Simulation summary

crystal & space group & functional & remark & result \\
\hline
In$_4$AlGaN$_6$ & Pm, monoclinic & PET-OMat-S (machine-learned potential) & - & lowest optical phonon at the zone centre (negative if imaginary) 80.62 cm⁻¹ \\
L12 Co$_{3}$Ti & Pm$\bar{3}$m & LAK & doubtful & density of states within about 0.2 eV of the Fermi level 0.719 states/eV per atom; mean Fermi velocity 2.893 10⁵ m/s; spin polarisation near the Fermi level -92.80 %; largest spin moment on one atom 1.383 μB \\